IrRh₂ in I4/mmm, no. 139 by r2SCAN meta-GGA -> average Rh Bader charge 0.04 e, average Ir Bader charge -0.08 e